{"formula": "Mo(110) surface with an adatom", "case": "reaction Mo* + CO(g) → Mo(CO)(g) at the added Mo atom (originally bonded to 4 Mo), A = 1.75 nm² per surface cell", "xc": "r²SCAN+rVV10", "remark": "not checked against measurements", "overall reaction energy per atom removed [eV]": 4.35}
{"formula": "SrF2 (111)", "case": "reaction Sr* + 2 F* + H2(g) → Sr vacancy + SrHF(g) + HF(g) at a top Sr atom (originally bonded to 7 F), A = 1.29 nm² per surface cell", "xc": "HSE06-D3(BJ)//r²SCAN+rVV10", "remark": "r2SCAN+rVV10 missed its lab check on which materials etch", "overall reaction energy per atom removed [eV]": 8.75}
{"formula": "fluorinated monoclinic ZrO2(-111), with 18.0 F per nm²", "case": "reaction Zr* + 4 F* + 2 Sn(acac)2(g) → Zr vacancy + ZrF2(acac)2(g) + 2 SnF(acac)(g) at a top Zr atom (originally bonded to already come out onto the surface, 6.4 Å from its site, and has 6 F), in a rebuilt form of the surface, 1.33 nm² cell", "xc": "ωB97M-V//r²SCAN+rVV10", "remark": "r2SCAN+rVV10 missed its lab check on which materials etch; the surface has many rebuilt forms, and lower ones may exist; the surface is metastable, as it has a lower form", "overall reaction energy per atom removed [eV]": 1.64}
{"formula": "non-crystalline HfO2 with 6.7 F atoms per square nanometre", "case": "reaction Hf* + 4 F* + 4 SiI4(g) → Hf vacancy + HfI4(g) + 4 SiFI3(g) at a top Hf atom (originally bonded to 5 F and 1 O), A = 1.19 nm² per surface cell", "xc": "ωB97M-V//r²SCAN+rVV10", "remark": "r2SCAN+rVV10 missed its lab check on which materials etch; one patch of a glass that a learned potential made; the surface is metastable, as it has a lower form", "overall reaction energy per atom removed [eV]": 3.55}
{"formula": "MgF2 (bulk)", "sg": "P42/mnm", "case": "etch reaction MgF2(s) + pyridine(g) → MgF2(py)(g) (py = pyridine)", "xc": "ωB97M-V//r²SCAN+rVV10", "remark": "only r2SCAN+rVV10 has a lab check's verdict", "overall reaction energy per atom removed [eV]": 2.74}
{"formula": "fluorinated α-Al2O3(0001), with 10.2 F per nm²", "case": "reaction Al* + 3 F* + 3 Zn(C2H5)2(g) → Al vacancy + Al(C2H5)3(g) + 3 ZnF(C2H5)(g) at a top Al atom (originally bonded to 3 F and 3 O), in a rebuilt form of the surface, 1.37 nm² cell", "xc": "RPBE//r²SCAN+rVV10", "remark": "r2SCAN+rVV10 missed its lab check on which materials etch; the starting site has a lower form; the surface has many rebuilt forms, and lower ones may exist", "overall reaction energy per atom removed [eV]": 4.99}
{"formula": "amorphous HfOF2", "case": "reaction Hf* + 4 F* + 4 HCl(g) → Hf vacancy + HfCl4(g) + 4 HF(g) at a top Hf atom (originally bonded to 6 F), 1.39 nm² cell", "xc": "r²SCAN+rVV10", "remark": "this method missed its lab check on which materials etch; one site of one small amorphous model", "overall reaction energy per atom removed [eV]": 3.71}
{"formula": "anatase TiO2(101) fluorinated to 10.3 F per nm²", "case": "reaction Ti* + 4 F* + 4 CH4(g) → Ti vacancy + Ti(CH3)4(g) + 4 HF(g) at a top Ti atom (originally bonded to 4 O and 2 F), A = 1.16 nm² per surface cell", "xc": "rev-vdW-DF2//r²SCAN+rVV10", "remark": "r2SCAN+rVV10 missed its lab check on which materials etch", "overall reaction energy per atom removed [eV]": 12.09}
{"formula": "NiF2 (110)", "case": "reaction Ni* + 2 F* + CH4(g) → Ni vacancy + NiF(CH3)(g) + HF(g) at a top Ni atom (originally bonded to 5 F), A = 1.20 nm² per surface cell", "xc": "RPBE//r²SCAN+rVV10", "remark": "r2SCAN+rVV10 missed its lab check on which materials etch", "overall reaction energy per atom removed [eV]": 3.96}
{"formula": "ZnF2 (bulk)", "sg": "P42/mnm", "case": "etch reaction ZnF2(s) + 2 H2(g) → ZnH2(g) + 2 HF(g)", "xc": "rev-vdW-DF2//r²SCAN+rVV10", "remark": "only r2SCAN+rVV10 has a lab check's verdict", "overall reaction energy per atom removed [eV]": 3.16}
{"formula": "ZrF4(-111) in the β phase", "case": "reaction Zr* + 4 F* + 4 Hacac(g) → Zr vacancy + Zr(acac)4(g) + 4 HF(g) at a top Zr atom (originally bonded to 6 F), A = 1.80 nm² per surface cell", "xc": "ωB97M-V//r²SCAN+rVV10", "remark": "r2SCAN+rVV10 missed its lab check on which materials etch", "overall reaction energy per atom removed [eV]": 2.47}
{"formula": "fluorinated β-phase Ga2O3(010) with 11.6 F per square nanometre", "case": "reaction Ga* + 3 F* + CH3CN(g) → Ga vacancy + GaF3(CH3CN)(g) at a top Ga atom (originally bonded to 3 F and 2 O), A = 1.37 nm² per surface cell", "xc": "HSE06-D3(BJ)//r²SCAN+rVV10", "remark": "not checked against measurements; the surface is metastable, as it has a lower form", "overall reaction energy per atom removed [eV]": 3.15}
{"formula": "α-AlF3(01-12) with one added AlF3 unit", "case": "reaction Al* + 3 F* + 2 Al(CH3)3(g) → 3 AlF(CH3)2(g) at the added Al atom (originally bonded to 5 F), 1.92 nm² cell", "xc": "HSE06-D3(BJ)//r²SCAN+rVV10", "remark": "r2SCAN+rVV10 missed its lab check on which materials etch", "overall reaction energy per atom removed [eV]": 2.65}
{"formula": "HfF4 (100)", "case": "reaction Hf* + 4 F* + 4 SiI4(g) → Hf vacancy + HfI4(g) + 4 SiFI3(g) at a top Hf atom (originally bonded to 6 F), A = 1.52 nm² per surface cell", "xc": "HSE06-D3(BJ)//r²SCAN+rVV10", "remark": "r2SCAN+rVV10 missed its lab check on which materials etch", "overall reaction energy per atom removed [eV]": 2.56}
{"formula": "LaF3 (0001)", "case": "reaction La* + 3 F* + Hacac(g) → La vacancy + LaF2(acac)(g) + HF(g) at a top La atom (originally bonded to 9 F), A = 1.33 nm² per surface cell", "xc": "HSE06-D3(BJ)//r²SCAN+rVV10", "remark": "r2SCAN+rVV10 missed its lab check on which materials etch", "overall reaction energy per atom removed [eV]": 5.38}
{"formula": "clean (111) surface of bixbyite In2O3", "case": "reaction In* + 3 HCl(g) + 2 THF(g) → In vacancy holding 3 H + InCl3(THF)2(g) at a top In atom (originally bonded to 5 O), A = 1.78 nm² per surface cell", "xc": "HSE06-D3(BJ)//r²SCAN+rVV10", "remark": "not checked against measurements", "overall reaction energy per atom removed [eV]": -3.26}
{"formula": "HfF4(100)", "case": "reaction Hf* + 4 F* + CO(g) → Hf vacancy + HfF4(CO)(g) at a top Hf atom (originally bonded to 6 F), 1.52 nm² cell", "xc": "RPBE//r²SCAN+rVV10", "remark": "not checked against measurements", "overall reaction energy per atom removed [eV]": 0.69}
{"formula": "CdF2 (111)", "case": "reaction Cd* + 2 F* + CH4(g) → Cd vacancy + CdF(CH3)(g) + HF(g) at a top Cd atom (originally bonded to 7 F), A = 1.50 nm² per surface cell", "xc": "r²SCAN+rVV10", "remark": "this method missed its lab check on which materials etch", "overall reaction energy per atom removed [eV]": 5.25}
{"formula": "solid Ru", "sg": "P63/mmc", "case": "etch reaction Ru(s) + 2 HCl(g) + PMe3(g) → RuCl2(PMe3)(g) + H2(g)", "xc": "r²SCAN+rVV10", "remark": "another spin state is close in energy", "overall reaction energy per atom removed [eV]": 0.82}
{"formula": "GaF3 (bulk)", "sg": "R-3c", "case": "etch reaction GaF3(s) + C2H6(g) → GaF2(C2H5)(g) + HF(g)", "xc": "HSE06-D3(BJ)//r²SCAN+rVV10", "remark": "only r2SCAN+rVV10 has a lab check's verdict", "overall reaction energy per atom removed [eV]": 3.03}
{"formula": "MgCl2 (bulk)", "sg": "R-3m", "case": "etch reaction MgCl2(s) + CO(g) → MgCl2(CO)(g)", "xc": "rev-vdW-DF2//r²SCAN+rVV10", "remark": "only r2SCAN+rVV10 has a lab check's verdict", "overall reaction energy per atom removed [eV]": 1.99}
{"formula": "bulk CoCl2", "sg": "R-3m", "case": "etch reaction CoCl2(s) + 2 NMe3(g) → CoCl2(NMe3)2(g)", "xc": "RPBE//r²SCAN+rVV10", "remark": "only r2SCAN+rVV10 has a lab check's verdict", "overall reaction energy per atom removed [eV]": -0.65}
{"formula": "NiO (bulk)", "sg": "Fm-3m", "case": "etch reaction NiO(s) + 2 H(Me2amd)(g) → Ni(Me2amd)2(g) + H2O(g) (Me2amd = N,N'-dimethylacetamidinate)", "xc": "HSE06-D3(BJ)//r²SCAN+rVV10", "remark": "only r2SCAN+rVV10 has a lab check's verdict", "overall reaction energy per atom removed [eV]": 1.50}
{"formula": "LaCl3 (10-10)", "case": "reaction La* + 3 Cl* + HI(g) → La vacancy + LaCl2I(g) + HCl(g) at a top La atom (originally bonded to 8 Cl), A = 1.96 nm² per surface cell", "xc": "RPBE//r²SCAN+rVV10", "remark": "r2SCAN+rVV10 missed its lab check on which materials etch", "overall reaction energy per atom removed [eV]": 2.25}